compound	space group	method	remark	energy of mixing ΔE$_{mix}$ (reference states: Ti$_{2}$N$_{2}$O and Ge$_{2}$N$_{2}$O, both in space group Cmc21) [meV/atom]
Ti3GeN4O2	P1	AM05	doubtful: it includes the strain energy of another functional's geometry	27.33
TiGe$_{3}$N$_{4}$O$_{2}$	No. 1	AM05	doubtful: it includes the strain energy of another functional's geometry	24.90